Calculated properties

(101) surface of α-cristobalite SiO2 with a single-silanol density of 4.9 nm⁻², C atom (bonded to 3 H and C; 2.3 Å above the adsorbate-free surface's top heavy atom) of intact adsorbed InEt3, at a coverage of 0.61/nm² / r²SCAN ΔSCF on r²SCAN+rVV10 geometries (remark: its lab check passed, but had no case like this) / E_B(C 1s) (adsorbate-free surface E_vac = 0, calibrated to one experimental line): 289.97 eV